Calculated properties

formula, space group, case, method, calculated E_gap [eV], measured
GaBP2, P-4m2, -, GW (G0W0@PBE), 1.10, -
HfZrNb2O8, P-4m2, "+3% biaxial strain in the (001) plane, other dimensions held", PBEsol, 0.00, -
AlN (aluminum nitride), -, -, r2SCAN, 4.94, "band gap = 6.2 eV (wurtzite, 298 K)"
In2ScAlN4, Cm, -, PBE, 1.21, -
natrite (sodium carbonate), -, +3.6% biaxial strain in the (100) plane, r2SCAN, 4.30, -
marcasite FeS2, Pnnm, -, PBEsol, 0.90, -
LiCuO, Cmcm, -, HSE06, 2.15, -
WMoTe4, P-6m2, -, r2SCAN, 0.84, -
Hf3SiO8, Amm2, -, LDA, 3.42, -
SnPb3S2Se2, -, freestanding sheet, HSE06, 2.01, -
MnCl2 (manganese chloride), C2/m, -1% biaxial strain in the (001) plane, HSE06, 4.79, -
α-boron suboxide, -, -1.6% uniaxial strain along [1-100], r²SCAN+rVV10, 2.12, -
MnTe, Fm-3m, at 3 GPa, r2SCAN, 0.00, "MnTe (NiAs type, P63/mmc) at ambient pressure: optical gap = 1.3 eV (bulk, p-d transition)"
GeSiSb2O, Cc, +1% uniaxial strain along [001], PBEsol, 0.00, -
YSc, P-6m2, +1.5% uniaxial strain along [0001], PBE, 0.00, -
TaWB4, P-6m2, on the lattice of ZrWB4, WC, 0.00, -
PtAgCu2, R-3m, on the lattice of NiAgCu2, rSCAN, 0.00, -
SrCaSTe, R3m, -, rVV10, 1.44, -
CdI2, -, sheet, HSEsol, 3.44, -
Mg4H7F, Amm2, "-1.5% uniaxial strain along [010], other dimensions held", HSE06@PBE, 5.09, -
SnSi3Ge4, P-4m2, -, LDA, 0.27, -
SnSi3, P2_1/m, -, r2SCAN, 0.00, -
BaSrHfTiO6, F-43m, -, HSEsol, 3.90, -
BaSrZr2O6, P4/mmm, -, PBEsol0, 5.42, -
HfNbS4, -, freestanding sheet, PBEsol, 0.00, -
NbSbCl, R3m, -, r2SCAN, 0.00, -
Al2O3 (aluminum oxide), C2/m, on the lattice of Ga2O3, HSEsol, 5.09, "unstrained Al2O3 (θ, C2/m): band gap = 7.4 eV"
NaY2CuS4, Cmcm, -, r²SCANh, 1.75, -
SiS2-type beryllium bromide, -, +1.5% uniaxial strain along [001], r²SCAN+D3(BJ), 5.95, -
YAlO3 (yttrium orthoaluminate), R-3c, -, PBE0@PBE, 7.77, -
BiCl3 (bismuth chloride), Pm-3m, -2% biaxial strain in the (001) plane, HSEsol, 1.24, -
KO3Br, R3m, -, PBEsol, 3.84, -